Calculated properties

Crystal & Case & Theory & Remark & Result \\
\hline
amorphous SiOCN with 11% H (modelled as Si40O40N18C10H14) & reaction Si-C + CH3OH → Si-OCH3 + H-C of one molecule with one Si-C bond, at one 1.86 Å bond picked as typical, with the attacked Si bonded to 2 O, 1 N and 1 C, and the leaving C to 2 H and 2 Si at angles of 109°, 110° and 112° to the bond, before the molecule comes & r²SCAN+rVV10 & the glass is a bond-switching model & Bader charge on Si at the site of attack 3.12 e; net Bader charge on the departing C -1.48 e \\
hydrogenated amorphous SiC with 42 atomic percent hydrogen (simulated as Si$_{40}$C$_{44}$H$_{60}$) & reaction Si-C + HCl → Si-Cl + H-C of one molecule with one Si-C bond, at one 1.89 Å bond picked for a low product, with the attacked Si bonded to 4 C, and the leaving C to 1 H and 3 Si at angles of 84°, 113° and 116° to the bond, with the molecule beside it, before it reacts & r²SCAN+rVV10 & the glass is a bond-switching model & Bader charge on Si at the site of attack 2.78 e; net Bader charge on the departing C -2.01 e; q$_{Bader}$(Cl of the molecule) -0.40 e; transferred-H Bader charge 0.34 e \\
Si$_{52}$N$_{56}$H$_{16}$ supercell representing Si-rich amorphous SiN:H with 13 at% H & reaction Si-Si + H2 → Si-H + H-Si of one molecule with one Si-Si bond, at one 2.43 Å bond picked as typical, with the attacked Si bonded to 1 H, 2 N and 1 Si, and the leaving Si to 3 N and 1 Si at angles of 91°, 98° and 145° to the bond, before the molecule comes & r²SCAN+rVV10 & the glass is a bond-switching model & Bader charge on Si at the site of attack 2.26 e; net Bader charge on the departing Si 2.22 e \\
a-HfSiO$_4$ & reaction Si-O + NH3 → Si-NH2 + H-O of one molecule with one Si-O bond, at the top of the barrier, for one 1.6 Å bond picked for a low TS, first shell of attacked Si: 4 O, of leaving O: 2 Si, angle at that O: 130° & r²SCAN+rVV10 & a learned potential made the glass; the attacked bond doesn't fully break & Bader charge on Si at the site of attack 3.23 e; net Bader charge on the departing O -1.54 e; q$_{Bader}$(N of the molecule) -1.59 e; transferred-H Bader charge 0.60 e \\